## ZrGaSn (Cmmm)
DFT-r2SCAN results
incompressibility: 93 GPa